crystal  symmetry  case  method  result
CaRu2S4O2  C2  -  SCAN+rVV10  V/N 16.4 A^3/atom
TiPtNiZn  I-4m2  -  r2SCAN  formation energy -0.68 eV/atom
LaAuSO2  P21  -  PBEsol  total (electronic + ionic) dielectric constant 13.1
Pb₄S₂SeTe  Cm, No. 8  -  r2SCAN  V/N 29.3 A^3/atom
Cs2Sn2Cl5I  Amm2  +2% biaxial strain in the (001) plane  HSE06  frequency of the lowest Γ-point optical mode (negative values denote imaginary frequencies) -117.8 cm⁻¹
In₄S₄TeSe  Imm2, No. 44  -  r2SCAN  calculated bandgap energy 1.94 eV
CdZnLa₂Cs₂S₆  Amm2, No. 38  -  r2SCAN  frequency of the lowest Γ-point optical mode (negative values denote imaginary frequencies) 33.67 cm⁻¹; mean high-frequency relative permittivity 4.313; long-wavelength refractive index n∞ averaged over polarisation directions 2.077
Y2RuMg  P4/mmm  -  r2SCAN  300 K lattice-scattering resistivity in the basal plane 26.70 micro-ohm cm; e-ph resistivity at 300 K (I ∥ c) 14.18 micro-ohm cm; electron-phonon coupling constant λ 0.237; average distance an electron travels between collisions at 300 K 9.636 nm